Simulation summary

compound & functional & remark & high-frequency dielectric constant & static dielectric constant \\
\hline
(CaO)0.479(Al2O3)0.198(SiO2)0.323 glass & r2SCAN+rVV10 & a learned potential made the glass & 2.74 & 9.21 \\
HfO0.82N0.79 glass & r2SCAN+rVV10 & a learned potential made the glass & 6.01 & 27.7 \\
amorphous Hf95Nb5 oxide & r2SCAN+rVV10 & a learned potential made the glass & 4.55 & 20.3 \\
Ge43As17Se40 glass (at.%) & r2SCAN+rVV10 & a learned potential made the glass & 12.3 & 19.7 \\